{"formula": "ReW", "sg": "Cmmm", "xc": "r2SCAN meta-GGA", "electronic density of states near the Fermi level (within about 0.2 eV) [states/eV per atom]": 0.751, "mean Fermi velocity ⟨vF⟩ [10⁵ m/s]": 7.432}
{"formula": "AlB2-type molybdenum diboride", "case": "+2.25% [0001]/[112̄0] shear strain", "xc": "DFT (PBEsol)", "electronic density of states near the Fermi level (within about 0.2 eV) [states/eV per atom]": 0.483, "mean Fermi velocity ⟨vF⟩ [10⁵ m/s]": 6.505, "strain energy per atom [meV per atom]": 2.124, "shear component of the stress tensor [GPa]": 3.592}
{"formula": "ZnSn₂Te₃", "sg": "P3̄m1", "xc": "DFT (PBE)", "remark": "doubtful", "electronic density of states near the Fermi level (within about 0.2 eV) [states/eV per atom]": 0.214}
{"formula": "SnGe", "sg": "I4̄m2", "case": "pressure: 2 GPa", "xc": "PBEsol+SOC", "electronic density of states near the Fermi level (within about 0.2 eV) [states/eV per atom]": 0.412, "mean Fermi velocity ⟨vF⟩ [10⁵ m/s]": 12.79}
{"formula": "Pd₂TiZrSi₄", "sg": "Pm", "xc": "DFT-LDA", "electronic density of states near the Fermi level (within about 0.2 eV) [states/eV per atom]": 0.314}
{"formula": "MgLu2Al", "sg": "Fm-3m", "xc": "vdW-DF-cx", "electronic density of states near the Fermi level (within about 0.2 eV) [states/eV per atom]": 0.550, "mean Fermi velocity ⟨vF⟩ [10⁵ m/s]": 4.335}
{"formula": "WSnS₃Se", "sg": "P3m1", "xc": "DFT (PBE)", "electronic density of states near the Fermi level (within about 0.2 eV) [states/eV per atom]": 0.270}
{"formula": "hcp silver", "sg": "P6₃/mmc", "case": "-3% (0001) biaxial strain, out-of-plane dimension fixed", "xc": "DFT (PBE)", "remark": "doubtful", "electronic density of states near the Fermi level (within about 0.2 eV) [states/eV per atom]": 0.289, "strain energy per atom [meV per atom]": 24.52}
{"formula": "Mo₂NbCN₂", "sg": "P6̄m2", "case": "-0.5% equibiaxial strain in (112̄0)", "xc": "DFT-LDA", "electronic density of states near the Fermi level (within about 0.2 eV) [states/eV per atom]": 0.281}
{"formula": "Cu₂SrO₃", "sg": "Cmmm", "xc": "r²SCAN+D3(BJ)", "electronic density of states near the Fermi level (within about 0.2 eV) [states/eV per atom]": 0.302}
{"formula": "Hf2ZrNb2N5", "sg": "Immm", "xc": "DFT (PBE)", "electronic density of states near the Fermi level (within about 0.2 eV) [states/eV per atom]": 0.440}
{"formula": "Ni₂CoPtSi₄", "sg": "Pm", "case": "under uniaxial strain of +1.6% in the [010] direction", "xc": "DFT (PBEsol)", "electronic density of states near the Fermi level (within about 0.2 eV) [states/eV per atom]": 0.282, "strain energy per atom [meV per atom]": 0.963, "uniaxial normal stress (compression negative) [GPa]": 1.795}
{"formula": "L12 FeNi3", "sg": "Pm-3m", "lab value": "ordered moment = 3.1 μB (single crystal, for Fe, 300 K, atomically ordered, neutron scattering)", "xc": "DFT (PBE)", "electronic density of states near the Fermi level (within about 0.2 eV) [states/eV per atom]": 0.766, "mean Fermi velocity ⟨vF⟩ [10⁵ m/s]": 3.165, "spin polarisation of the electronic states near the Fermi level [%]": -60.83, "maximum site-projected spin moment [μB]": 2.899}
{"formula": "Nb₂Ta₃TiC₃", "sg": "Cm", "case": "+1% equibiaxial strain in (001)", "xc": "r2SCAN meta-GGA", "electronic density of states near the Fermi level (within about 0.2 eV) [states/eV per atom]": 0.426, "strain energy per atom [meV per atom]": 4.058, "mean in-plane stress σ∥ (positive = tensile) [GPa]": 4.468}
{"formula": "Pb₂Ag₂Au", "sg": "Cmce", "xc": "DFT (PBE)", "remark": "doubtful", "electronic density of states near the Fermi level (within about 0.2 eV) [states/eV per atom]": 0.330}
{"formula": "Ni₂FeBe", "sg": "P4/mmm", "xc": "LAK", "electronic density of states near the Fermi level (within about 0.2 eV) [states/eV per atom]": 0.399, "mean Fermi velocity ⟨vF⟩ [10⁵ m/s]": 5.815, "spin polarisation of the electronic states near the Fermi level [%]": -30.94, "maximum site-projected spin moment [μB]": 3.076}
{"formula": "AlGaNP", "sg": "Pmm2", "case": "+1% equibiaxial strain in (001)", "xc": "DFT (PBE)", "remark": "doubtful", "electronic density of states near the Fermi level (within about 0.2 eV) [states/eV per atom]": 0.027}
{"formula": "Tc₂N₃F₃", "sg": "C2", "xc": "DFT (PBEsol)", "remark": "doubtful", "electronic density of states near the Fermi level (within about 0.2 eV) [states/eV per atom]": 0.119}
{"formula": "Ru₃LaSi₂", "sg": "P6/mmm", "case": "-1.6% equibiaxial strain in (0001)", "xc": "LAK", "electronic density of states near the Fermi level (within about 0.2 eV) [states/eV per atom]": 0.829}
{"formula": "Co₂Rh", "sg": "P3̄m1", "case": "+2% (0001) biaxial strain, out-of-plane dimension fixed", "xc": "DFT (PBEsol)", "electronic density of states near the Fermi level (within about 0.2 eV) [states/eV per atom]": 1.141, "spin polarisation of the electronic states near the Fermi level [%]": -7.95, "maximum site-projected spin moment [μB]": 1.742, "strain energy per atom [meV per atom]": 17.36, "mean in-plane stress σ∥ (positive = tensile) [GPa]": 10.96}
{"formula": "NaTl-type lithium aluminide", "xc": "rSCAN", "electronic density of states near the Fermi level (within about 0.2 eV) [states/eV per atom]": 0.139}
{"formula": "NiCoGeSi", "sg": "Pmc2₁", "case": "under uniaxial strain of -1.5% in the [100] direction", "xc": "DFT (PBEsol)", "electronic density of states near the Fermi level (within about 0.2 eV) [states/eV per atom]": 0.345, "strain energy per atom [meV per atom]": 0.557, "uniaxial normal stress (compression negative) [GPa]": -0.798}
{"formula": "tungsten mononitride (WN)", "sg": "P6₃/mmc", "case": "under uniaxial strain of +2.25% in the [11̄00] direction", "xc": "DFT (PBEsol)", "electronic density of states near the Fermi level (within about 0.2 eV) [states/eV per atom]": 0.323}
{"formula": "GePbCSn", "sg": "Pmm2", "xc": "DFT-LDA", "electronic density of states near the Fermi level (within about 0.2 eV) [states/eV per atom]": 0.380, "mean Fermi velocity ⟨vF⟩ [10⁵ m/s]": 5.983}